DFT results

[PBEsol] tetragonal AgInGeSe₄ (No. 82), +1% axial strain in the [001] direction (remark: without LO-TO splitting): top optical phonon = 270 cm⁻¹
[PBEsol] rhombohedral calcium cadmium zinc telluride CaCd₂ZnTe₄ (No. 160) (remark: without LO-TO splitting): top optical phonon = 223 cm⁻¹